First-principles data

When Sn substituting for Mg (site 1 of 3) in Ca6Mg5Al in C2/m (1 in 10) is calculated with LDA, the DOS within ~0.4 eV of E_F is 0.696 states/eV per atom.
When a neutral aluminum vacancy (VAl) (14-fold site) in rhombohedral Ru-Co-Ag-Al compound Ru2CoAgAl4 in R-3m (32-atom cell, from the pure elements) is calculated with PET-OMat-S (machine-learned potential), the defect formation energy is 2.69 eV.